Simulation summary

crystal	functional	remark	energy change on adsorbing an isolated atom on the surface (negative if bound) [eV]
individual Ir adatom on top of the second pseudomorphic Ir layer on Ru(0001)	GGA-PBEsol	the same calculation in r2SCAN+rVV10 missed its lab check on metal adatoms; the added element's arrangement is assumed	-6.376
a single Mo adatom on Cu(100) with Ru in a quarter of its top layer	GGA-PBEsol	the same calculation in r2SCAN+rVV10 missed its lab check on metal adatoms; the adatom is metastable, as it's lower once it enters or rearranges the surface; the added element's arrangement is assumed	-5.110